Simulation summary

r2SCAN run on Mn2FeGa (P4/mmm, tetragonal), (111) surface plane finished: surface energy = 1.7 J m-2